Calculated properties

Hg3ZnSe2Te2 (No. 6), neutral V_Hg defect (site 2 of 3), 32-atom cell, from the pure elements
functional: r²SCAN
formation energy E_f: 1.08 eV

ScZrIrAg (No. 216), neutral Ag_Zr defect, 32-atom cell, from the pure elements
functional: MACE-MPA-0 (machine-learned potential)
formation energy E_f: 0.64 eV

Sc2PBi (No. 160), (11-20) surface plane, 5.6 Å film
functional: MS0
DOS within ~0.2 eV of EF: 0.723 states/eV per atom

MoBiO4 (No. 30)
functional: GGA-PBEsol
DOS within ~0.4 eV of EF: 0.348 states/eV per atom
spin polarization near the Fermi level: 38.53 %